DFT results

crystal & space group & functional & calculated band gap with spin-orbit coupling [eV] \\
\hline
tetragonal Ta$_{4}$Co$_{4}$Si$_{7}$ & #139 & r²SCAN & 0.00 \\
trigonal CuSnSb & #156 & HSE06 & 0.00 \\
monoclinic Cs$_{4}$Rb$_{3}$AgF$_{8}$ & #12 & HSE06 & 5.07 \\
orthorhombic Sc$_{5}$Ge$_{2}$Sb$_{2}$ & #64 & r²SCAN & 0.00 \\